Relaxed structures from a DFT study of Tc on Si's site in SiO2 (P3221)

They can include metastable forms, forms that only their symmetry keeps from distorting, and reference structures, such as a clean host or a free molecule. Many lattices were held, and may come from another functional. Learned potentials proposed many of the starting structures, and made any amorphous part.

A supercell with the defect (96 O, 47 Si and 1 Tc atoms, charge +1, net moment 2 μB), relaxed in HSE06:
144
Lattice="-12.2981 4.2602 0 -2.4596 -12.7805 0 7.3788 4.2602 10.8321" pbc="T T T"
Si -8.488 -6.266 0.001
Si -3.642 -6.22 0.005
Si -11.007 -2.028 0.008
Si -1.172 -2.006 0
Si -8.54 2.241 0.005
O -4.609 -10.282 0.636
O -7.043 -6.003 0.646
O -2.166 -6.034 0.618
O -4.632 -1.775 0.646
O -12.013 2.508 0.639
O -7.089 2.492 0.646
O -11.816 -5.876 0.684
O -9.562 -1.77 0.663
O -7.092 -2.5 1.145
O -4.615 1.783 1.148
O -9.459 -6.808 1.186
O -4.606 -6.748 1.182
O -12.018 -2.546 1.155
O -2.175 -2.497 1.163
O -9.558 1.758 1.155
O -2.207 -11.071 1.318
Si -6.064 -6.514 1.825
Si -1.174 -6.54 1.789
Si -8.534 -2.253 1.808
Si -3.637 -2.282 1.808
Si -11.016 1.991 1.797
Si -6.072 2.002 1.8
Si -3.737 -10.771 1.889
Si -10.866 -6.536 1.888
O -11.569 -7.882 2.392
O -6.587 -7.902 2.448
O -1.702 -7.944 2.401
O 0.761 -3.647 2.438
O -6.572 0.619 2.447
O -4.139 -3.668 2.455
O -9.036 -3.637 2.464
O -1.775 0.62 2.48
O 1.351 -1.135 2.945
O -3.612 -9.637 3.008
O -6.01 -5.41 2.997
O -1.091 -5.434 2.959
O -3.59 -1.18 2.989
O -8.451 -1.133 2.966
O -6.009 3.128 2.952
O -10.823 -5.45 3.058
Si -7.527 -8.523 3.604
Si -2.618 -8.51 3.61
Si -5.071 -4.265 3.631
Si -0.158 -4.285 3.602
Si -7.509 0.004 3.608
Si -10.016 4.265 3.587
Si -9.917 -4.252 3.661
Si -2.675 -0.042 3.653
O -8.47 -7.38 4.239
O -3.515 -7.336 4.225
O -8.441 1.15 4.249
O 1.36 1.151 4.232
O -1.09 -3.151 4.262
O -10.883 -3.139 4.293
O -6.001 -3.116 4.268
O -3.599 1.097 4.308
O -9.056 3.657 4.722
O -1.682 -9.143 4.755
O -8.963 -4.856 4.807
O -4.151 -4.874 4.81
O 0.793 -4.9 4.75
O -6.577 -0.614 4.772
O -1.687 -0.648 4.768
O -4.136 3.626 4.761
Si -8.513 -6.277 5.418
Si -3.602 -6.257 5.419
Si 1.314 -6.259 5.43
Si -6.064 -1.992 5.42
Si -1.139 -2.019 5.409
Si -8.524 2.29 5.384
Si -3.634 2.252 5.433
Si 1.293 2.257 5.41
O 0.32 -1.759 6.033
O -7.07 2.59 6.01
O -7.051 -6.094 6.057
O -2.155 -6.006 6.071
O -4.608 -1.764 6.077
O -9.539 -1.73 6.094
O -2.175 2.481 6.068
O 2.748 2.492 6.052
O -4.591 -6.836 6.558
O 0.304 -6.758 6.581
O -7.068 -2.473 6.592
O -2.129 -2.496 6.591
O 2.785 -2.463 6.563
O -4.64 1.789 6.606
O 0.284 1.751 6.56
O -7.083 6.024 6.561
Si -6.048 -6.616 7.197
Si -1.149 -6.511 7.227
Si -8.528 -2.259 7.228
Si -3.587 -2.267 7.215
Si 1.323 -2.238 7.203
Si -1.162 1.991 7.225
Si 3.762 2.005 7.209
Si -6.109 2.064 7.187
O -4.083 -3.678 7.832
O 0.813 -3.625 7.846
O -6.706 0.675 7.764
O -1.674 -7.887 7.871
O -9.032 -3.639 7.874
O -1.678 0.608 7.877
O 3.253 0.628 7.866
O -4.127 4.81 7.868
O -5.954 -5.487 8.353
O -1.067 -5.385 8.38
O 3.852 -5.427 8.434
O -3.543 -1.178 8.412
O 1.379 -1.125 8.369
O -6.055 3.124 8.397
O -1.077 3.115 8.378
O 3.836 3.13 8.362
Si -5.001 -4.361 8.947
Si -7.623 0.108 8.941
Si 2.312 -8.524 9.019
Si -0.118 -4.247 9.006
Si -2.601 -0.018 9.038
Si 2.302 0.024 9.02
Si -5.084 4.24 9.039
Si -0.149 4.262 9.023
O -6.031 -3.191 9.519
O 3.747 -3.061 9.641
O 1.357 1.166 9.645
O 1.384 -7.377 9.662
O -1.051 -3.113 9.667
O -3.55 1.11 9.682
O -5.999 5.402 9.668
O -1.097 5.404 9.66
O -6.572 -0.386 10.139
O -4.138 -4.879 10.196
O 0.823 -4.868 10.162
O -1.679 -0.638 10.21
O 3.22 -0.577 10.208
O -4.165 3.607 10.2
O 5.701 3.64 10.185
O 0.779 3.657 10.194
Si 1.302 -6.255 10.812
Tc -6.06 -1.964 10.83
Si 1.293 2.266 10.824
